Computed values

crystal & case & theory & remark & shift of the conduction band minimum on doping, referenced to the host atomic cores [eV] & CBM spectral weight [%] & CBM weight on Mg [%] & conduction band edge spin splitting (minority minus majority) [eV] \\
\hline
SiGe (F-43m) at a substitutional Mg doping level of 3.7×10²⁰ cm⁻³ (Ge-site dopant fraction x = 1.56%) & ordered-alloy model without spin-orbit coupling, periodic arrangement of neutral dopant atoms, undoped bulk r2SCAN cell dimensions & TASK on r2SCAN geometries & not checked against measurements; its carriers are neither clearly free nor bound & 0.035 & 98 & 0.1 & 0.010 \\